Simulation summary

hexagonal CsScTeSe in P6<sub>3</sub>mc, no. 186 | HSE06 | computed least direct gap: 2.30 eV | computed band gap with spin-orbit coupling: 1.36 eV
rhombohedral Na<sub>2</sub>BiSbO<sub>6</sub> in R3, no. 146 | HSE06 | computed least direct gap: 3.26 eV